Calculated properties

crystal; symmetry; system; functional; remark; result
Ta(NMe2)5 adsorbed on amorphous SiO2 with 4.1 OH per nm²; -; coverage 0.69 × 10¹⁴ cm⁻², molecular state; r²SCAN+rVV10; "one small patch, and a learned potential made the glass; the surface is metastable, as it has a lower form; at best metastable, as a reacted form is lower in r2SCAN+rVV10"; "net Bader charge on the adsorbate 0.11 e; vacuum level shift on adsorption -0.44 eV"
wurtzite GaN; P63mc; vacancy of N next to interstitial H, charge 0, atom: Ga with 3 N at 1.97 to 2.06 Å and 1 Ga at 2.70 Å, 1.8 Å from the defect; r²SCAN ΔSCF; such values missed their lab check, which had only other elements; "core-level Ga 2p binding-energy shift (relative to the perfect crystal) -0.38 eV; initial-state part of the Ga 2p shift (relative to the perfect crystal) 0.00 eV; final-state (screening) part of the Ga 2p shift (relative to the perfect crystal) -0.38 eV"
gaseous GaH2(PH3); -; name: dihydrido(phosphine)gallium; ωB97M-V without VV10//ωB97X-D3(BJ); not checked against measurements; mean static electronic polarizability 11.4 Å³
second transition state in the aqueous cleavage of the Si-N bond of Si(OH)3-NHSiH3 (a cluster model of silicon nitride) by H2O2 (keeping its O-O bond); -; "3 further explicit waters, etchant at 1 mol/L, associative path; at this point: H transfer"; ωB97M-V/SMD//B3LYP-D4; -; "Si-N Wiberg bond order (bond to the leaving group) 0.60; intrinsic atomic orbital charge on the central Si 1.82 e; intrinsic atomic orbital charge on the leaving N -1.09 e"
the gas-phase dissociative electron attachment e⁻ + Ni(O2CH) → Ni⁻ + O2CH; -; -; PBE0-D3(BJ)//ωB97X-D3(BJ); not checked against measurements; thermochemical threshold energy at 0 K 2.85 eV
bixbyite In₂O₃; -; complex of F at an interstitial site and F incorporated on the O sublattice (Fᵢ–F(O)), charge +1, spin 1/2, about C1 symmetry, nucleus: In with 5 O at 2.10 to 2.23 Å and 1 F at 2.16 Å, 2.23 Å from the atom with the most spin; r²SCAN on HSE06 geometries; the isotropic part lacks core polarization; "isotropic ¹¹⁵In hyperfine coupling a -156 MHz; axial ¹¹⁵In hyperfine coupling b (A∥ = a + 2b) 4.16 MHz"
gas-phase reaction MoOF4 + Si(OH)(OSiH3)3 → MoO(OSi(OSiH3)3)F3 + HF; -; "second reactant: a molecular model of a lone silanol; surface modeled: silica"; PBE0-D3(BJ)//ωB97X-D3(BJ); not checked against measurements; activation enthalpy at 298 K (from separated reactants, singlet path) 4.6 kJ/mol
(011) surface of antipolar orthorhombic (Pbca) ZrO2; -; long axis a, with water at a chemical potential of -1.0 eV from a free molecule's energy at 0 K, lowest termination found; r²SCAN+rVV10; this method missed its lab check; surface energy 1.20 J/m²
Ga₂O₃ (amorphous); -; "O atom (bonded to 3 Ga; 3.87 Å from the defect) at interstitial H (charge +1; as a hydroxyl; nearest metals Ga at 2.4 Å, Ga at 2.5 Å, Ga at 2.7 Å, Ga at 3.1 Å and Ga at 3.3 Å)"; DFT-r2SCAN; "not checked against measurements; a learned potential made the glass; includes a lasting rearrangement of the glass; without the cell's charged background, about 0.2 eV higher per unit of positive charge; with the core hole its sign may differ"; "initial-state O 1s binding-energy shift (relative to its element's mean in the defect-free film) 0.01 eV; initial-state O 1s binding-energy shift (relative to the same atom without the defect) 0.04 eV"
O(2×2)/Ru(0001) surface with hcp-site O at 1/4 ML coverage; -; "surface Ru atom (bonded to O and 9 Ru, and to Cl of the adsorbate; 1.1 Å below the adsorbate-free surface's top heavy atom; one of 4 alike) beside reacted GeCl4 (split into Cl2Ge (on O and Ru) and 2 × Cl (on Ru)), at a coverage of 0.99/nm²"; r²SCAN+rVV10; other products may be lower; "bond length Ru-O 2.03 Å; shortest bond length Ru-Ru 2.60 Å; longest bond length Ru-Ru 2.83 Å; bond length Ru-Cl (to the adsorbate) 2.47 Å"
amorphous HfO₂ with 6.7 OH groups per square nanometer; -; reaction O-H* + AlMe2(OiPr) → O-AlMe(OiPr)* + CH4 (first ligand exchange), 1.19 nm² simulation cell; HSE06-D3(BJ)//r²SCAN+rVV10; "r2SCAN+rVV10 missed its lab check on barriers; one patch of a glass that a learned potential made"; "activation barrier (from the adsorbed state) 0.92 eV; transition-state energy (relative to the separated reactants) -1.75 eV; reverse barrier (from the adsorbed products) 1.78 eV"
beta-Si₃N₄; -; complex of Mg incorporated on the Si sublattice and Hf incorporated on the Si sublattice (Mg(Si)–Hf(Si)), charge state 0, C1 symmetry; HSE06 at r²SCAN's lattice; -; mean distance from Mg to 3 N neighbours (for the defect's Mg) 1.919 Å
GaAs; F-43m; ordered alloy with Cd on 1 of 8 Ga sites, neutral Ga7CdAs8 cell of symmetry F-43m, in tension along [111], other stresses relaxed; DFT-r2SCAN; -; "transverse strain (perpendicular to the load and to [1-10], at 15% tensile strain) -2.3 %; transverse strain (perpendicular to the load and to [1-10], at 16.2% tensile strain) -2.3 %; transverse strain (perpendicular to the load and to [1-10], at 17.5% tensile strain) -2.4 %"
clean W(110); -; "reaction Hf(NMe2)4 → C8H23HfN4* + H* (by C-H scission; Hf(NMe2)4 = tetrakis(dimethylamido)hafnium) at a full inhibitor layer of methoxytrimethylsilane (bound by SiMe3(OMe) → SiC4H11O* + ½ H2; 2.7 per nm²), less one molecule per cell,, in-plane cell area 1.48 nm², pressure of the gas 10 Pa"; transition-state theory on r²SCAN+rVV10; "not checked against measurements; assumes that the H is carried off; with estimated vibrations"; "log10 of the net rate per site in s⁻¹, ignoring competing reactions (150 °C) 0.9; log10 of the net rate per site in s⁻¹, ignoring competing reactions (250 °C) -0.6; log10 of the net rate per site in s⁻¹, ignoring competing reactions (350 °C) -1.5"
substitutional cerium at the Hf site in the 180° polarization domain wall lying on (100) in Pca2_1 Hf₀.₅Zr₀.₅O₂; -; with the tetragonal pattern reversed and the polar layers in register, cations ordered in planes that alternate along c, charge 0, defect at (0, 0, 0) of the non-polar parent's cell, one defect per 51 Å² of wall, wall moving with oxygen crossing the cation plane; r²SCAN+rVV10; not checked against measurements; barrier for the same area of wall without the defect 0.112 eV
clean Cu(111); -; "reaction Ru(tmm)(CO)3 → Ru(CO)3* + tmm* (Ru(tmm)(CO)3 = tricarbonyl(trimethylenemethane)ruthenium) at a full inhibitor layer of butylamine (bound by BuNH2 → C4H10N* + ½ H2; 6.1 per nm²), 1.48 nm² periodic slab model"; rev-vdW-DF2//r²SCAN+rVV10; "not checked against measurements; a surface atom is drawn up, over an unknown barrier; from a constrained structure, not a true saddle; its electronic state is in doubt"; "transition-state energy (relative to the separated reactants) 3.02 eV; activation barrier (from the adsorbed state) 3.26 eV; shift of the transition-state energy by the inhibitor (inhibited less uninhibited surface, each at its best site) 3.02 eV"
amorphous phase of GeS₂; -; reaction S-S + HF → S-F + H-S of one molecule with one S-S bond, lowest among the bonds of this kind examined; r²SCAN+rVV10; "barely checked against measurements; a learned potential made the glass; probably about 0.2 eV too low, to judge by coupled cluster on molecules"; transition-state energy (relative to the free gas and the empty glass) 1.80 eV
cleavage of free FeH(CO)₄⁺ into FeH(CO)₃ and CO with the charge remaining on FeH(CO)₃; -; -; ωB97M-V//ωB97X-D3(BJ); "not checked against measurements; far from the other functionals"; dissociation energy at 0 K 0.95 eV
[VOCl(H₂O)₄]⁺(aq) + Cl⁻(aq) ⇌ [VOCl₂(H₂O)₃](aq) + H₂O; -; -; ωB97M-V/SMD//B3LYP-D4 with 12 explicit outer waters; "this method missed its lab check; the method's mean absolute error on like measurements is 1.8 log units"; "log10 of the binding constant at 25 °C -2.2; standard Gibbs energy of reaction at 25 °C 12.7 kJ/mol"
gas-phase ion-pair formation e⁻ + InMeCl → InMe⁺ + Cl⁻ + e⁻; -; -; CCSD(T)//ωB97X-D3(BJ); not checked against measurements; thermochemical threshold energy at 0 K 6.57 eV
an isolated pair of neutral Li and Te atoms; -; lowest electronic state found, relative to the separate atoms; scalar-relativistic MP2; not checked against measurements; "interaction energy (0.35 Å apart) 911.5 eV; interaction energy (0.4 Å apart) 654.4 eV; interaction energy (0.45 Å apart) 487.0 eV; interaction energy (0.5 Å apart) 372.1 eV; interaction energy (0.6 Å apart) 224.4 eV; interaction energy (0.7 Å apart) 136.9 eV"
O on N's site in a stack of monoclinic ZrO₂(010) between TiN(001) electrodes; -; electrode termination layer at interface 1, number of Ti neighbours = 5, sheet density 9.2×10¹³/cm²; LAK; "one site in one model; not checked against measurements"; formation energy at the electrode's Fermi level (against O2 molecules and N2 molecules) -2.23 eV
pristine NiSi(010) in the Pnma setting with b as the smallest lattice parameter; -; "surface Si atom (bonded to 4 Ni and Si, and to C of the adsorbate; 0.2 Å above the adsorbate-free surface's top heavy atom) beside reacted ZnMe2 (split into CH3Zn (on Ni and Si) and CH3 (on Si)), at a coverage of 0.89/nm²"; r²SCAN on r²SCAN+rVV10 geometries; "the thin slab distorts; the surface is metastable, as it has a lower form; other products may be lower"; "Bader charge of Si (ground state) 0.94 e; Bader charge of Si (with the core hole, counting its charge) 0.03 e"
a-InGaZnO (In:Ga:Zn = 1:3:6); -; O atom (bonded to 1 Ga and 2 Zn at 1.80 to 1.91 Å), quenched structure 3, no defects; LAK on r²SCAN geometries; "such values missed their lab check; a learned potential made the glass"; quadrupole coupling C_Q of ¹⁷O 3.55 MHz